Calculated properties

We ran r2SCAN+D3(BJ) on a sheet of InAlCl6 (C2) (2 layers) and found that its CBM depth below vacuum is 3.76 eV.
When the (100) surface of Mg2CdZn2Se5 (Imm2) (4.1 Å film) is calculated with LDA, the CBM depth below vacuum is 3.60 eV.
When the (110) surface of Li2CaI4 (C2/m) (8.6 Å film) is calculated with PBEsol, the CBM depth below vacuum is 2.66 eV.
When a two-dimensional (2D) nanosheet of hexagonal In2SeS (P63mc, #186) (1-layer) is calculated with MS-B86bl (remark: doubtful), the CBM depth below vacuum is 4.21 eV.
We ran LDA on the (100) surface of In4AlP4As (I-4m2) (8.3 Å film) and found that its CBM depth below vacuum is 4.20 eV.
When the (010) surface of PbSnSSe (Cm) (12.6 Å film) is calculated with vdW-DF2, the CBM depth below vacuum is 3.85 eV.
When the (11-20) surface of In4GaAs3Sb2 (R3m) (4.4 Å film) is calculated with HSE06, the CBM depth below vacuum is 3.44 eV.
When a (11-20) slab of ZnKP (about 10 Å thick, orientation given in the ordered crystal's axes, with sodium in place of the outermost potassium) is calculated with HSE06, the CBM depth below vacuum is 2.29 eV.